## GaAl₃P₃Sb (space group P3m1), v_Ga⁰ defect, simulation box of 32 atoms
HSE06 results
remark: doubtful: the moment doesn't fit the electron count, so bands are partly filled on this k-mesh
calculated largest gap near EF: 0.605 eV
calculated gap between the highest occupied and lowest unoccupied levels: 0.000 eV
net spin magnetisation per cell: 2 μB
largest local magnetic moment (spin contribution): 0.333 μB

## WGe₂ (space group I4/mmm)
r²SCAN results
density of states within about 0.4 eV of the Fermi energy: 0.224 states/eV per atom

## BaAuIn₂Ge (space group I4mm), Cd_In defect, 1 of 10 replaced
PET-OMat-S (machine-learned potential) results
substitutional energy: 0.1 eV

## La₆SiGe₂Se₃ (space group P1̄)
r²SCAN results
unit-cell edge length a: 4.394 Å
b-axis lattice constant: 8.812 Å
unit cell dimension c: 9.844 Å